Calculated properties

Q: What does LC-ωPBE-D3(BJ)/SMD//B3LYP-D4 give for the aqueous cleavage of the Si-Si bond of SiH(NH2)2-SiH3 (a cluster model of silicon-rich nitride) by OH⁻ (3 additional explicit water molecules, 1 M etchant, associative mechanism) (remark: this method missed its lab check; the change with temperature is unreliable)?
A: The base-10 logarithm of the per-bond Eyring rate in s⁻¹ at 80 °C and an etchant concentration of 1 mol L⁻¹ is 4.0.

Q: What does r2SCAN+rVV10 give for the reaction BuCCH → C6H9* + H* (by C-H scission, opening one of the surface's Si-O bonds; BuCCH = 1-hexyne) on methylated a-SiO2 slab modeling SiOCH, bearing 2.8 Si-CH3 groups and 1.4 OH groups per nm² (simulation cell cross-section 1.45 nm²) (remark: not checked against measurements; one patch of a glass that a learned potential made; the slab may have a lower form)?
A: The energy of the adsorbed products relative to the separated reactants, with surface annealing is -0.42 eV.